DFT results

When rearranged, initially bare β-Si3N4(0001) with 4.0 N/nm² each replaced by 3 Br (1.50 nm² surface cell) is calculated with r²SCAN+rVV10 (remark: a rebuilt layer, which a real surface needn't reach; from a provisional projection), the mean Br-Si ICOHP (added Br bonded to 1 Si) is -6.87 eV and the mean Br-Si bond order ICOBI (added Br bonded to 1 Si) is 0.90.
We ran r²SCAN+rVV10 on initially bare Si-Co-Si-trilayer-terminated CoSi2(111) after adsorption of 8.2 Br per nm² (1.10 nm² surface cell) (remark: from a provisional projection) and found that its mean Br-Si ICOHP (added Br bonded to 1 Si) is -6.50 eV and its mean Br-Si bond order ICOBI (added Br bonded to 1 Si) is 0.91.